Computed values

[r²SCAN] CdGeN2(110) surface (No. 122): ionization potential = 5.77 eV
[r²SCAN] NaBa2Y3Ag3Te9 (No. 63): mean atomic volume = 32.1 Å^3/atom